DFT results

* Ag2CdSiTe4(1 0 1) [I-42m], outermost layer a half-occupied layer of Cd, subsurface Te, from the bulk band edges: r2SCAN+rVV10 electron affinity 4.49 eV